DFT results

Sc3Hf2NbN6 (C2/m, no. 12); DFT (LDA); near-Fermi-level density of states (DOS, window half-width ≈ 0.4 eV) 0.296 states/eV per atom
TiPtNiZn (I-4m2, no. 119); DFT-r2SCAN; unit cell dimension a 3.849 angstrom; c 7.297 angstrom; theoretical density 11.27 g/cm³; nearest-neighbor distance averaged over all atoms 2.652 angstrom; minimum nearest-neighbour distance 2.652 angstrom